formula; space group; case; method; remark; result
the gas-phase dissociative ionization e⁻ + SeCl(OMe) → SeCl⁺ + OCH3 + 2 e⁻; -; -; B2GP-PLYP-D3(BJ)//ωB97X-D3(BJ); not checked against measurements; thermodynamic threshold (T = 0 K) 11.59 eV
an O vacancy in amorphous In-Ga-Zn oxide (In:Ga:Zn = 1:1:4); -; Fermi level at the conduction band minimum, against ½O2; HSE; "a learned potential made the glass; not checked against measurements"; std. dev. over samples of the combined lowest formation energy and long-range migration barrier, charge +2 0.17 eV
a-SiO2 with an OH site density of 4.1 sites/nm²; -; bis(tert-butylimido)bis(dimethylamido)molybdenum adsorbed, 1.45 nm² surface unit cell; r2SCAN+rVV10; "one patch of a glass that a learned potential made; the slab has a lower form"; "change in surface dipole moment per simulation cell upon adsorption (positive when its positive end faces outward) 0.58 e Å; ZPE correction to the adsorption energy 0.07 eV; entropy change upon adsorption within the harmonic approximation, T = 250 °C, p = 1 bar -255 J/(mol K)"
rutile GeO2; P42/mnm, No. 136; Ge monovacancy, charge -3, spin 1/2, about C1 symmetry, nucleus: Ge with 6 O at 1.76 to 1.98 Å, 4.33 Å from the atom with the most spin; r2SCAN on HSE06 geometries; -; "⁷³Ge quadrupolar coupling constant 23.5 MHz; ∫(ρ↑ − ρ↓) dV over the atom's Voronoi cell -0.001 electrons"